First-principles data

formula, symmetry, case, method, remark, result
orthorhombic titanium ruthenium oxide (TiRuO4), "Cmmm, #65", (3 1 0) slab, r²SCAN, -, surface energy 1.2 J/m²
Mg2Hg, P4/nmm, (111) surface, r²SCAN, -, work function 3.8 eV
triclinic Fe4Sb2O(CO2)2F20, "P1, #1", -, r2SCAN+U+rVV10, -, bulk modulus 15 GPa
monoclinic barium strontium oxide (BaSr4O5), "C2/m, #12", -, HSE, -, calculated least direct gap 4.44 eV
HgTi2O5, P-1, -, r2SCANh, -, volume 14 Å³ per atom
cubic palladium selenide (Pd16Se7), "I-43m, #217", -, r²SCAN, -, calculated band gap 0.0 eV
Ag2CdSnS4, Pc, -, HSE, -, calculated least direct gap 1.58 eV
monoclinic NaLi2BaYCd2Sb4, "P2_1/m, #11", temperature: 300, r²SCAN, -, lattice thermal conductivity in its best direction at 300 K by the Boltzmann equation in r2SCAN 1.27 W/(m K); mean lattice thermal conductivity with one isotope of each element at 300 K by the Boltzmann equation in r2SCAN 1.04 W/(m K); share of the heat-carrying phonons' scattering that is by four-phonon collisions at 300 K by the Boltzmann equation in r2SCAN 18.7 %; free path beyond which half of the heat is carried at 300 K by the Boltzmann equation in r2SCAN 22.4 nm; lattice thermal conductivity along a at 300 K by the Boltzmann equation in r2SCAN 1.03 W/(m K); lattice thermal conductivity along b at 300 K by the Boltzmann equation in r2SCAN 1.27 W/(m K)
orthorhombic chromium iron boride (CrFe2B12), "Pnnm, #58", -, r²SCAN, -, shear modulus 235 GPa; Young's modulus 548 GPa
trigonal magnesium chromium sulfide (Mg6Cr2S9), "P-31m, #162", -, HSE, -, calculated band gap 2.4 eV
orthorhombic actinium germanide (AcGe), "Cmcm, #63", -, r²SCAN, -, net moment 0.0 μB per atom
Ti(NH3)2(CH4)F4·H2O, P1, (100) surface, r2SCAN+rVV10, -, surface energy 0.1 J/m²
NaSnSb, P63mc, -, HSE, -, volume 32 Å³ per atom
triclinic SrPbLa2Ni2Ru2O12, "P1, #1", -, r²SCAN, -, largest atomic moment 1.60 μB; lead of parallel spins over the best other order -10 meV per magnetic atom
rhombohedral bismuth cadmium oxide (BiCdO3), "R3, #146", "wavelength: 430, thickness: 400, diameter: 20, bias: 0.8, gap: HSE06, bands: semilocal, shift: 0.12", "HSE06, with r2SCAN's spin-orbit correction and a shift set by hand", with an input set by hand, calculated band gap in the photodiode 1.87 eV
monoclinic barium lead oxide (Ba2Pb3O8), "C2/m, #12", temperature: 300, r²SCAN, -, lattice thermal conductivity along c at 300 K by the Boltzmann equation in r2SCAN 5.44 W/(m K)